DFT results

r²SCANh run on triclinic LiLu5Ti2O12 [P-1, no. 2] finished: formation energy per atom = -3.61 eV atom⁻¹